Simulation summary

H3PO4 + Ge(OH)(GeH3)2(OGeH3) → P(O)(OH)2(OGe(OH)(GeH3)2) + GeH3(OH) in water, un-ionized molecules at 1 M in pure water, without explicit solvation / ωB97M-V/SMD//B3LYP-D4 (remark: checked against only a few measurements) / Gibbs energy of reaction at 25 °C -19.0 kJ/mol / electronic energy of reaction -27.0 kJ/mol